DFT results

According to r²SCAN + SOC, MgP2 [P43212, no. 96] has an intrinsic a-axis thermopower at 900 K of -552 μV K⁻¹.
According to r²SCAN, Hf2ZrIrCu2Al3 [Amm2, no. 38] has an EFG asymmetry parameter η at the Hf site of 0.27.
At the HSE06 + SOC level, Si0.5Ge0.5/Si0.90625Sn0.09375 on Ge(001) (remark: the electron barrier from the first layer into the second missed its lab check) shows a CBO (Si0.90625Sn0.09375 relative to Si0.5Ge0.5) of -0.215 eV, a VBO (Si0.5Ge0.5 relative to Si0.90625Sn0.09375) of 0.204 eV and a computed E_g(Si0.90625Sn0.09375) of 0.662 eV.
According to r²SCAN, the 193Ir Mössbauer spectrum of Y2CoIrAl4 [Amm2, no. 38] has a nuclear quadrupole splitting of Ir of 1.09 mm/s, a V_zz at the Ir nucleus of 7.04 ×10²¹ V/m² and an EFG asymmetry parameter η at the Ir site of 0.17.
At the HSE06 + SOC level, In0.1875Al0.8125N/Al0.3125Ga0.6875N on GaN(0001) (remark: this method failed a lab check: barrier for holes) shows a VBO (In0.1875Al0.8125N relative to Al0.3125Ga0.6875N) of -0.154 eV.
According to r²SCAN, the 193Ir Mössbauer spectrum of BaIrSn [P21/c, no. 14] has a nuclear quadrupole splitting of Ir of 4.80 mm/s, a V_zz at the Ir nucleus of 30.0 ×10²¹ V/m² and an EFG asymmetry parameter η at the Ir site of 0.47.
At the r²SCAN level, Na4IrO4 [I4/m, no. 87] shows a V_zz at the Ir nucleus of 54.1 ×10²¹ V/m² and an EFG asymmetry parameter η at the Ir site of 0.00.
At the r²SCAN level, the 197Au Mössbauer spectrum of La2Au3Zn6 [P-62m] shows a nuclear quadrupole splitting of Au of 3.12 mm/s, a V_zz at the Au nucleus of 29.3 ×10²¹ V/m² and an EFG asymmetry parameter η at the Au site of 0.11.
At the r²SCAN level, LaIrPdP2 [P4/nmm] shows a V_zz at the Ir nucleus of -7.35 ×10²¹ V/m² and an EFG asymmetry parameter η at the Ir site of 0.00.
At the r²SCAN+rVV10 level, ScSe2S [Cmcm, no. 63] shows a visible light transmittance of a 10 nm film of 45 %.
At the r²SCAN level, La2IrPd3Ge4 [P-4m2] shows a V_zz at the Ir nucleus of -8.82 ×10²¹ V/m² and an EFG asymmetry parameter η at the Ir site of 0.00.
According to r²SCAN+rVV10, HgAl2Cl8 [C2/c] has a V_zz at the Hg nucleus of -4.48 ×10²¹ V/m², an EFG asymmetry parameter η at the Hg site of 0.16, a size of the Hg NMR quadrupolar coupling C_Q of 41.9 MHz and a highest nuclear quadrupole resonance frequency of mercury of 21.1 MHz.
According to r²SCAN + SOC, hole-type charge carriers in Ba2Sn [Pnma, no. 62] (remark: The undoped crystal's own electrons and holes change the coefficient by 10 μV/K or more up to 10¹⁹ per cm³ at 600 K and up to 10²⁰ at 900 K, and the second set's often at heavier doping and lower temperature too. Those values, of which some even have their sign reversed, hang on the gap, and on giving electrons and holes the same relaxation time. r2SCAN usually makes a gap too narrow. HSE06 gives these bands a gap of 0.38 eV) has a largest ratio of power factor to scattering time at 300 K of 5.3 ×10¹⁰ W/(m K² s), a largest ratio of power factor to scattering time at 600 K of 12 ×10¹⁰ W/(m K² s) and a largest ratio of power factor to scattering time at 900 K of 18 ×10¹⁰ W/(m K² s).
According to r²SCAN, Mg14HfAl [Amm2, no. 38] has an electron population outside the atomic regions per formula unit of 0.70.
According to r²SCAN+rVV10, TbMg (100) [Pm-3m] on TaP (001) [I41md] (remark: the work of separation and contact potential missed their lab checks) has a work of separation W_sep of 2.58 J m⁻² and a shortest interatomic distance across the interface of 2.60 Å.
According to r²SCAN, BaIrAgGa2 [P4/mmm, no. 123] has a size of the Ir NMR quadrupolar coupling C_Q of 24.7 MHz and a highest nuclear quadrupole resonance frequency of iridium of 12.4 MHz.
At the r²SCAN + SOC level, CoIrGaAl [P4mm, no. 99] shows a MCA constant of 0.021 MJ/m³ and a magnetic anisotropy ΔE of 0.0065 meV per magnetic atom.
According to r²SCAN + SOC, FeCo6 [I4/mmm] has a MCA constant of -0.21 MJ/m³ and a magnetic anisotropy ΔE of -0.014 meV per magnetic atom.
At the r²SCAN level, a neutral Si vacancy in Gd2Si2O7 [P21/c] (site 4e at 0.21 0.58 0.39, Si-rich) shows an energy of formation of 11.8 eV.
According to r²SCAN with HSE06 band edges, a substitutional Cl impurity at the O site in BaTi4O9 [Pmmn, no. 59] (Wyckoff 4e, fractional coordinates (0.25, 0.6, 0.94), defect formation energy minimized over allowed chemical potentials) (remark: further charges may be stable) has a defect formation energy with E_F halfway between the VBM and CBM of 0.59 eV.
According to r²SCAN with HSE06 band edges, a substitutional Mg impurity at the In site in In2Ti2O7 [C2/m, no. 12] (defect formation energy minimized over growth conditions) has a defect formation energy with E_F halfway between the VBM and CBM of 0.81 eV.
According to r²SCAN, an a-Nb0.9Zr0.1O2.45/WSe2 monolayer gate stack (remark: a learned potential made the glass; this method failed its lab check) has a gate dielectric density of 4.006 g cm⁻³ and an insulator's high-frequency relative permittivity ε_∞ of 4.202.
At the r²SCAN level, ScMgPt4Ga2 [P4/mmm, no. 123] shows a V_zz at the Pt nucleus of -14.0 ×10²¹ V/m² and an EFG asymmetry parameter η at the Pt site of 0.33.
According to r²SCAN, ZrIrPtZn [I-4m2, no. 119] has a size of the Ir NMR quadrupolar coupling C_Q of 148 MHz, a highest nuclear quadrupole resonance frequency of iridium of 73.9 MHz, a V_zz at the Pt nucleus of 12.5 ×10²¹ V/m² and an EFG asymmetry parameter η at the Pt site of 0.00.